1. CuS (P42/mmc), +3% uniaxial strain along [110], other dimensions held: r²SCAN calculated band gap 0.0 eV
2. TcO$_{2}$ (P4$_{2}$/mnm): MACE-MPA-0 (machine-learned potential) volume 11 Å³ per atom
3. CaHgOS (P63mc), +1.6% biaxial strain in the (0001) plane: SevenNet-0 (machine-learned potential) lowest optical phonon at the zone centre (negative if imaginary) 26.24 cm⁻¹
4. Ag2Al3 (P-3m1), -4.5% uniaxial strain along [0001]: r²SCAN mean transverse strain 1.008 %
5. PbSr (Cmcm): optB88-vdW density of states within about 0.2 eV of the Fermi level 0.396 states/eV per atom, Drude plasma energy (mean over directions) 2.985 eV, resistivity times mean free path, ρλ (mean over directions) 34.28 10⁻¹⁶ Ω m²
6. LuLaO$_{2}$S (P3m1): SevenNet-l3i5 (machine-learned potential) (remark: without LO-TO splitting) highest zone-center phonon frequency 678 cm⁻¹
7. rutile SnO$_{2}$ (P4$_{2}$/mnm), under biaxial strain of -1.6% in the (001) plane: rigid-ion Morse (force field) lowest optical phonon at the zone centre (negative if imaginary) 153.8 cm⁻¹
8. Ru$_{5}$GeSi$_{2}$ (P2/m), (100) biaxial strain, ε$_{∥}$ = -3%, ε$_{⊥}$ = 0: GGA-PBEsol (remark: doubtful: the average over energy may be far from the value at the Fermi level itself, and can even change the other way) density of states within about 0.4 eV of the Fermi level 0.696 states/eV per atom
9. CuAu-type GaInAs$_{2}$: SevenNet-l3i5 (machine-learned potential) formation energy -0.3 eV per atom
10. NbTiSr$_{2}$O$_{6}$ (P4/mmm): GGA-PBEsol (remark: without LO-TO splitting) highest zone-center phonon frequency 679 cm⁻¹
11. BiCl$_{3}$, 2D form: HSEsol ionization potential 8.4 eV
12. SnS$_{2}$ (Fd$\bar{3}$m): GGA-PBE (remark: doubtful) mean electronic relative permittivity 7.012 [lab value: SnS2 (P-3m1): electronic permittivity = 5.7 (along c, infrared reflectivity)]
13. TlSe-type GaInTe$_{2}$: SCAN (remark: doubtful: it includes the strain energy of another functional's geometry) formation energy -0.3 eV per atom
14. rock-salt AgCl (Fm-3m): GGA-PBE static dielectric constant 15 [lab value: static permittivity = 11.15 (298 K)]
15. Pt$_{2}$NbS$_{2}$Te$_{4}$ (P3m1), under biaxial strain of +1% in the (0001) plane: PBE+D3(BJ) strain normal to the (0001) plane -1.348 %
16. GaInSc$_{2}$O$_{6}$ (R3), -1.5% axial strain in the [1$\bar{1}$00] direction: PET-OMAD-S (machine-learned potential) energy relative to the unstrained cell 1.651 meV/atom, uniaxial stress, positive in tension -3.035 GPa